| formula | symmetry | system | theory | remark | result |
|---|---|---|---|---|---|
| one Fe atom on a free-standing octahedral (1T) SnS2 monolayer missing one S atom from the upper face and a nearest S atom from the lower face | - | - | rev-vdW-DF2 on r2SCAN+rVV10 geometries | the same calculation in r2SCAN+rVV10 missed its lab check; a lower state that displaces an atom of the sheet isn't counted | binding energy (at its deepest site, against the free atom, positive if bound) 4.41 eV; energy relative to an adatom on the pristine sheet (at its deepest site) -0.53 eV |
| AlCl3 on amorphous Si2N2O with NH2, OH and NH surface densities of 1.7, 3.4 and 3.4 nm⁻² | - | molecular adsorption, coverage 0.85 nm⁻² | r2SCAN+rVV10 | not checked against measurements; one small patch, and a learned potential made the glass; counts from the monomer, though the vapour can be largely dimers; the surface is metastable, as it has a lower form; a bond of the surface opens | adsorption energy (negative if bound) -2.35 eV |
| one Zr atom on free-standing pristine monolayer 1H-TaS2 | - | at the transition state for passing through | rev-vdW-DF2 | - | deformation energy of the sheet 6.63 eV |
| tricarbonyl(2,3-dimethylbutadiene)ruthenium adsorbed on bare TiN(100) | - | molecular adsorption, coverage 0.86 nm⁻² | vdW-DF2 | the same calculation in r2SCAN+rVV10 missed its lab check | adsorption energy (negative if bound) -1.03 eV |
| t-phase (P42/nmc) Hf0.5Zr0.5O2 with Ge dopants on 6.25% of cation sites and non-charge-compensating vacancies on 1.56% of O sites | - | relaxed lattice parameters and positions (zero stress), one Hf15Zr15Ge2O63 SQS, no configurational averaging | GGA-PBEsol | the same calculation in r2SCAN+rVV10 missed its lab check; the tetragonal cell is distorted, and is tetragonal only on average | energy relative to the polar Pca21 phase 5.4 meV per formula unit |
| amorphous SiO2 with 4.1 OH per nm² | - | (cyclopentadienyl)trimethoxohafnium adsorbed on a full inhibitor layer of (dimethylamino)trimethylsilane (bound by SiMe3(NMe2) + H* → SiC3H9* + C2H7N; 2.8 per nm²), 1.45 nm² cell, gas at 10 Pa | transition-state theory on optB88-vdW//r2SCAN+rVV10 | not checked against measurements; one patch of a glass that a learned potential made; the slab has a lower form; with estimated vibrations | log10 of the equilibrium fractional coverage by the intact molecule, ignoring reactions (250 °C) -6.0 |
| gas-phase dissociation Mg(NH2)(OiPr) → Mg(NH2) + OiPr | - | - | B2GP-PLYP-D3(BJ)//ωB97X-D3(BJ) | not checked against measurements | bond dissociation energy at 0 K 4.19 eV |
| gaseous Al(O)Me | - | name: methyloxoaluminium | ωB97M-V without VV10//ωB97X-D3(BJ) | not checked against measurements | mean static electronic polarizability 6.69 Å³ |
| β-CSi | - | Si vacancy, +2 charge state, 1 × 10²⁰ defects per cm³, excluding phonon scattering by free carriers | PBEsol (partly with r2SCAN force constants) + T-matrix and Boltzmann transport | the same calculation in r2SCAN missed its lab check on dopants that give free carriers; the defect's scattering is probably a little low; may not be converged in the phonon mesh; the change in the bonds probably reaches beyond the atoms calculated; rough, as its electronic state depends on the k-points; a lower structure may have been missed; this charge state may not be the stable one; sensitive to a small gap between the defect's levels | lattice thermal conductivity at 200 K 228 W/(m K); lattice thermal conductivity at 400 K 136 W/(m K); lattice thermal conductivity at 600 K 101 W/(m K) |
| interstitial oxygen impurity at a Σ5 [001](310) symmetric tilt boundary in RuAl (CsCl structure) | - | areal solute density 3.55 atoms/nm² | LAK + Landauer transport | the same calculation in r2SCAN missed its lab check on pure metals' clean boundaries | specific resistance added to the clean boundary's 0.76 fΩ m²; specific resistance 3.32 fΩ m²; mean electron reflection probability 81.2 %; Landauer conductance per area 0.2449 ×10¹⁵ S/m² |
| Cu(111) (clean surface) | - | surface Cu atom (bonded to 9 Cu, and to Al of the adsorbate; level with the adsorbate-free surface's top heavy atom; one of 2 alike) beside intact adsorbed AlMe2Cl, 1.14 nm⁻² coverage | r2SCAN+rVV10 | - | shortest bond length Cu-Cu 2.50 Å; longest bond length Cu-Cu 2.54 Å; bond length Cu-Al (to the adsorbate) 2.64 Å |
| CaNi12B6 | R-3m | r2SCAN structure | r2SCAN + Boltzmann transport with a constant mean free path | this method missed its lab check; the bands' parts of the mean Hall coefficient nearly cancel, so unequal scattering could change even its sign | apparent carrier density from the size of the mean Hall coefficient at 295 K 11.6 ×10²² cm⁻³; Hall mobility at 295 K per nm of mean free path 0.377 cm²/(V s) |
| reaction W(N(CH3)2)* + H* → W* + HN(CH3)2* on Si-terminated tetragonal WSi2(112) | - | - | harmonic transition-state theory on r2SCAN+rVV10//rev-vdW-DF2 | the same calculation in rev-vdW-DF2 missed its lab check on barriers; only an estimate, as no saddle converged | log10 of the forward rate constant in s⁻¹ (200 °C, per site at unit coverages) -9.3; log10 of the forward rate constant in s⁻¹ (300 °C, per site at unit coverages) -5.5; log10 of the forward rate constant in s⁻¹ (400 °C, per site at unit coverages) -2.8; log10 of the backward rate constant in s⁻¹ (300 °C, per site at unit coverages) 6.9 |
| cubic In2O3 | - | nitrogen-silicon pair (N_O–Si_In), charge 0, C1 symmetry, local vibrational mode: the 5th highest of 7 found about its light atoms | r²SCAN | its lab check passed, but had no case like this; the structure may be metastable in r2SCAN | harmonic wavenumber 666 cm-1; harmonic wavenumber (¹⁵N in place of ¹⁴N at the defect's N) 665 cm-1; harmonic wavenumber (³⁰Si in place of ²⁸Si at the defect's Si) 662 cm-1 |
| reduced-density amorphous InGaZnO4 (ρ = 5.24 g cm⁻³) | - | In atom (bonded to 5 O at 2.05 to 2.23 Å), non-defective cell, melt-quench realization 1 | r2SCAN with semicore states | such values missed their lab check, which had only other elements; a learned potential made the glass | quadrupole coupling C_Q of ¹¹⁵In 220 MHz |
| S vacancy with added 2 F near the interface of amorphous SiO2 on monolayer MoS2 | - | z = 1.5 Å into the MoS2 monolayer, with z = 0 at interface 1 | HISS | one site in one model; a nearby site is lower; a lower state of another sort isn't counted; includes a wider rearrangement of the stack; the defect moves or rebonds away from this site; not checked against measurements | binding energy (positive if bound) relative to 2 free F atoms (Fermi level at the CBM of monolayer MoS2) 7.03 eV |
| Mo(110), with half a layer of O in threefold hollows (2×1) | - | C atom (in C3H3N2; bonded to H, C and N; one of 2 alike) of reacted imidazole (split into C3H3N2 (on Mo) and H (on Mo)), coverage 0.89 per nm² | r2SCAN ΔSCF on r2SCAN+rVV10 geometries | not checked against measurements; other products may be lower | core-level C 1s binding-energy shift (relative to C bonded to H, C and N in gaseous imidazole, 1.37 and 1.37 Å from its heavy neighbours, after adding the adsorbate-free surface's work function) -0.59 eV; initial-state part of the C 1s shift (relative to C bonded to H, C and N in gaseous imidazole, 1.37 and 1.37 Å from its heavy neighbours, after adding the adsorbate-free surface's work function) 1.90 eV; final-state (screening) part of the C 1s shift (relative to C bonded to H, C and N in gaseous imidazole, 1.37 and 1.37 Å from its heavy neighbours, after adding the adsorbate-free surface's work function) -2.49 eV |
| 5-layer MoS2 with AbA BcB AbA BaB AbA stacking | - | site order: bottom to top, uppercase = anion | HSE06 on r2SCAN+rVV10 geometries | not checked against measurements | conduction band minimum relative to the vacuum above (at K) -4.218 eV; share of the conduction band minimum on layer 1 from the bottom 0.00 %; share of the conduction band minimum on layer 2 from the bottom 0.00 %; share of the conduction band minimum on layer 3 from the bottom 50 %; share of the conduction band minimum on layer 4 from the bottom 50 %; share of the conduction band minimum on layer 5 from the bottom 0.00 % |
| amorphous HfO2 with 6.7 OH per nm² | - | surface Hf atom (bonded to 6 O, and to S of the adsorbate; 3.3 Å below the adsorbate-free surface's top heavy atom) beside intact adsorbed HexSH, coverage 0.84 per nm² | r2SCAN+rVV10 | one small patch, and a learned potential made the glass | shortest bond length Hf-O 1.99 Å; longest bond length Hf-O 2.26 Å; bond length Hf-S (to the adsorbate) 2.95 Å |
| CH2C(CH)O adsorbed on Rh(111) | - | - | optB88-vdW//rev-vdW-DF2 | the same calculation in rev-vdW-DF2 missed its lab check | formation energy (against CH4(g), H2O(g) and H2(g)) 3.37 eV |
| the gas-phase dissociative electron attachment e⁻ + SiH3Et → SiH3 + C2H5⁻ | - | - | B2GP-PLYP-D3(BJ)//ωB97X-D3(BJ) | not checked against measurements | thermochemical threshold energy at 0 K 3.85 eV |
| otherwise clean (2×4)-reconstructed (001) surface of InP with mixed dimers | - | reaction C2H5* → H* + C2H4(g) (β-hydride elimination; the group's β H atom goes to a surface P atom that is bonded to its site) at the two atoms of one dimer (In-C2H5 and bare P), surface cell area 2.77 nm² | transition-state theory on r2SCAN+rVV10 | not checked against measurements | log10 of the rate constant of crossing the barrier in s⁻¹ (400 °C) 6.2; log10 of the rate constant of crossing the barrier in s⁻¹ (550 °C) 7.3; log10 of the rate constant of crossing the barrier in s⁻¹ (700 °C) 8.1 |
| HfO2:Ti (Pca2₁, Ti on 9.38% of cation sites) | - | fully relaxed, one Hf29Ti3O64 SQS, uniform switching through the tetragonal P4_2/nmc structure | HSE06 on r2SCAN+rVV10 geometries | not checked against measurements; the tetragonal structure is distorted | switching barrier 57.8 meV per formula unit |
| aqueous cleavage of the Si-Si bond of SiH(OH)-SiH2 in the ring SiH(OH)(SiH2)3 (a cluster model of amorphous silicon) by HF | - | associative pathway, 3 additional explicit waters, etchant concentration 1 mol/L | LC-ωPBE-D3(BJ)/SMD//B3LYP-D4 | this method missed its lab check; in ωB97M-V/SMD it lies below a neighboring minimum, so is no barrier from that side | Gibbs energy of the third transition state relative to the separated reactants (H transfer, 25 °C) 23.6 kJ/mol |
| atomic Cl adsorbed on GaN(10-10), with one F on each top Ga and one H on each top N | - | coverage 1.01 per nm² | RPBE-D3//r2SCAN+rVV10 | not checked against measurements | adsorption energy (negative if bound) -0.34 eV; adsorption energy (against half a free Cl2 molecule) 0.95 eV |
| zinc-blende ZnS(110), with one H2S for each top Zn, a third of them split into SH and H | - | surface S atom (bonded to 3 Zn, and to Hf of the adsorbate; 1.7 Å below the adsorbate-free surface's top heavy atom) beside the adsorbed product of the step S-H* + HfCl4 → S-HfCl3* + HCl, 0.82 nm⁻² coverage | r2SCAN on r2SCAN+rVV10 geometries | the surface is metastable, as it has a lower form; the product may have lower forms | Bader charge of S (ground state) -1.02 e; Bader charge of S (with the core hole, counting its charge) -0.65 e |
| amorphous Ta2O5 with 4.7 OH per nm² | - | reaction [C6H5N]H* + Hf(NMe2)4 → [C6H5N]Hf(NMe2)3* + HNMe2 (Hf(NMe2)4 = tetrakis(dimethylamido)hafnium) at a full inhibitor layer of aniline (bound by aniline + OH* → C6H6N* + H2O; 3.9 per nm²), less one molecule per cell,, 1.27 nm² cell | rev-vdW-DF2//r2SCAN+rVV10 | not checked against measurements; one patch of a glass that a learned potential made; the slab has a lower form | reaction energy (from the separated reactants to the adsorbed products) -0.22 eV; reaction energy (from the separated reactants to the separated products) -0.02 eV |
| reaction CH2NH* → CH2N* + H* on Si-terminated ZrSi2(021) (axes c < a < b) | - | - | harmonic transition-state theory on optB88-vdW//rev-vdW-DF2 | the same calculation in rev-vdW-DF2 missed its lab check on barriers | log10 of the forward rate constant in s⁻¹ (200 °C) 2.8; log10 of the forward rate constant in s⁻¹ (300 °C) 4.7; log10 of the forward rate constant in s⁻¹ (400 °C) 6.0; log10 of the backward rate constant in s⁻¹ (300 °C, per site at unit coverages) -0.4; log10 of the reaction probability per collision from the gas (300 °C) 0.0 |
| the reaction cyclo[C(CH2CH3)CH2CH2CHCH]* → EtCpH* + H* on Ir(211) | - | EtCpH: 1-ethylcyclopentadiene | RPBE//rev-vdW-DF2 | - | activation barrier from the adsorbed reactant 0.34 eV |
| a free-standing (010) film of 6 cation layers cut from polar orthorhombic (Pca21) ZrO2 | - | polar axis c, with 2 H2O taken up on each face per 27 Å² cell | r2SCAN+rVV10 | not checked against measurements | surface stress along the cell's 5.08 Å edge (positive if tensile) -0.90 N/m; surface stress perpendicular to the cell's 5.08 Å edge (positive if tensile) -1.45 N/m; magnitude of the shear surface stress along the cell's 5.08 Å edge 0.00 N/m |
| a-InGaO (In:Ga = 3:1) | - | O atom (bonded to 4 In at 2.07 to 2.21 Å), non-defective cell, melt-quench realization 1 | r²SCAN | such values missed their lab check; a learned potential made the glass | quadrupole coupling C_Q of ¹⁷O 1.98 MHz; field-gradient asymmetry η 0.54 |
| CH2C(C)CHC(ads) on Ru(0001) | - | - | optB88-vdW//rev-vdW-DF2 | the same calculation in rev-vdW-DF2 missed its lab check | formation energy (against CH4(g) and H2(g)) 4.49 eV |